{"formula": "Fd-3m ZnGa2O4(100) on Fm-3m NdN(100)", "xc": "r²SCAN+rVV10", "interfacial dipole energy [eV]": 1.68}
{"formula": "SrB2S4", "sg": "P21/c", "case": "interstitial B", "xc": "HSE", "(3+/+) transition level above the valence band [eV]": 0.71, "(3+/+) transition level below the conduction band [eV]": 3.11, "(−/2−) double acceptor level above the valence band [eV]": 3.63, "(−/2−) double acceptor level below the conduction band [eV]": 0.19}
{"formula": "tetragonal PtYBa", "sg": "No. 129", "xc": "r²SCAN", "electric field gradient Vzz at Pt [×10²¹ V/m²]": 3.58, "η of the EFG at Pt": 0.00}
{"formula": "tetragonal Pt₃IrCa₂Ge₄", "sg": "No. 115", "xc": "r²SCAN", "electric field gradient Vzz at Ir [×10²¹ V/m²]": -1.69, "η of the EFG at Ir": 0.00}